Crystal; System; Functional; Remark; Relative energy E_rel (bulk P42/mnm rutile = 0) [meV per cation]; ΔE_bulk of the parent crystal vs. rutile (P42/mnm) [meV per cation]
free-standing brookite TiO2(100) slab with 6 cation layers; indexed with a = 9.2 Å, b = 5.4 Å, c = 5.1 Å, slab cell relaxed in plane, per-area values normalized to the as-cut area, no adsorbates; one-shot HSE06 on r2SCAN+rVV10 orbitals and geometries; "not checked against measurements; these methods wrongly put other TiO2 phases below rutile"; 221.0; -42.7